Ni$_4$Ga$_2$Ge$_5$ (0001) (No. 160), slab: large
functional: r²SCAN
E$_{ads}$(H) from r2SCAN: -0.08 eV
r²SCAN adsorption energy of CO: -0.89 eV
ΔE(H*) − ΔE(CO*) computed with r2SCAN: 0.81 eV

Y5TaN6 (C2/m)
functional: GGA-PBEsol
compression modulus: 197 GPa

La$_3$ScO$_6$ (No. 148)
functional: r²SCAN
compression modulus: 130 GPa

Tl$_3$InTiGeO$_{10}$ (No. 26)
functional: HSE
calculated direct gap E$_g$^dir: 2.13 eV
calculated band gap in the presence of spin-orbit coupling: 2.08 eV
density ρ: 8.56 g/cm3
energy relative to competing phases: 16 meV/atom

BaSr$_4$Zn$_2$HfN$_6$ (No. 129)
functional: GGA-PBEsol
magnetic moment per atom: 0.00 μB/atom

KLiCe$_2$O$_5$ (213) (No. 140)
functional: r²SCAN
specific surface energy: 0.77 J/m^2

Zr$_6$RuTe$_2$ (No. 189)
functional: r²SCAN
density ρ: 7.69 g/cm3
energy relative to competing phases: 1 meV/atom
energy of cohesion: 5.66 eV per atom
density of states at the Fermi energy: 0.67 per eV per atom

HfZn$_3$ (111) (No. 221), slab: large
functional: RPBE
RPBE-calculated hydrogen adsorption energy ΔE_H*: -0.35 eV